Simulation summary

clean AlAs(110), band of the skeletal bend at C bonded to As and three C (mixed with the C-C stretch of CH3 bonded to C; rock of CH3 bonded to C; the highest in wavenumber of 3 such; 2 modes per cell) at the reacting site after the step AsH2C(CH3)3(g) → AsHC(CH3)3* + H* (at two bonded surface atoms (bare Al and bare As)), in-plane cell area of 1.4 nm² by r2SCAN+rVV10 (remark: the product may have lower forms) → harmonic frequency ω of the band's lowest-frequency mode 1226 cm-1, ν̃_harm of the band's highest-wavenumber component 1236 cm-1